DFT results

Boltzmann equation in PET-MAD, on a structure that the potential relaxed and DFT didn't run on CuPd4O5 (space group P42/m), temperature: 300 finished: coherence fraction κC/κL at 300 K (MLIP, BTE) = 1.06 %, MLIP-BTE ratio of four-phonon to total scattering for heat-conducting modes at T = 300 K = 7.4 %, κ-weighted median phonon MFP (MLIP, BTE, 300 K) = 114.9 nm, MLIP lattice thermal conductivity in the a direction at 300 K from the phonon BTE = 34.96 W m-1 K-1, κL along b at 300 K (BTE, MLIP) = 34.96 W m-1 K-1, c-axis lattice thermal conductivity at 300 K from the Boltzmann transport equation with a machine-learned potential = 36.45 W m-1 K-1
DFT-r2SCAN run on WMo3 (space group Fm-3m) finished: net transport spin polarization along the majority-spin direction = 0.00 %, smallest principal value of the plasma frequency tensor = 7.37 eV, maximum plasma frequency over all directions = 7.37 eV, bulk resistivity times mean free path, ρ0λ = 7.8 10⁻¹⁶ Ω m², minimum ρλ over the transport axes = 7.8 10⁻¹⁶ Ω m², ρλ along the worst axis = 7.8 10⁻¹⁶ Ω m²
r²SCAN+D4 run on Zn2Te3I4 (space group P-3m1) finished: K0 = 20 GPa
Meep, on r²SCAN with the gap of HSE06 run on SrZnOSe (space group P63mc) finished: ER of the wire-grid polarizer (WGP) at 193 nm = 36.3 dB, 193 nm transmittance as a wire-grid polarizer = 24 %
r²SCAN+rVV10 run on ZnGaAlSiN4 (space group Pc) finished: shear modulus G = 124 GPa, modulus of elasticity in tension = 311 GPa
r²SCAN+rVV10 run on CsTlAg2I4 (space group P4/mcc) finished: K0 = 21 GPa
full matrix elements in PBEsol, on HSE06's bands run on SiC (carborundum) (space group Pnnm), carriers: holes finished: mobility of holes computed using the full matrix elements = 140 cm2/V·s
DFT-r2SCAN run on Sn2SbSe (space group R-3m) finished: density ρ = 6.54 g/cm^3, energy relative to the most stable decomposition products = 105 meV per atom, atomisation energy per atom = 3.03 eV atom⁻¹, DOS(EF) = 0.63 per eV per atom